compound & space group & case & theory & remark & highest zone-center phonon [cm⁻¹] \\
\hline
tetragonal PbZnAg$_2$Te$_4$ & I$\bar{4}$2m & - & r²SCAN & without LO-TO splitting & 177 \\
triclinic Tl$_2$MgCaBrCl$_5$ & P1 & pressurized to 4 GPa & r²SCAN & without LO-TO splitting & 344 \\